According to HSE06 hybrid DFT, F on S's site in free-standing monolayer MoS2 (2H) under 2% biaxial tension (remark: a lower bound, as the guest's own compounds aren't counted; not checked against measurements) has a formation energy of the neutral defect under Mo-rich conditions, with μ_F referenced to F$_2$ gas of -1.75 eV and a formation energy of the neutral defect under S-rich conditions, with μ_F referenced to F$_2$ gas of -0.31 eV.

At the HSE06 hybrid DFT level, Ni_W–V_S complex in free-standing monolayer 2H-WS$_2$ (remark: a hybrid suits the metal reservoir poorly; a lower bound, as the guest's own compounds aren't counted; not checked against measurements) shows an E^f(q = 0) at the W-rich limit, Ni chemical potential set by bulk fcc Ni of 4.57 eV and an E^f(q = 0) at the S-rich limit, Ni chemical potential set by bulk fcc Ni of 3.20 eV.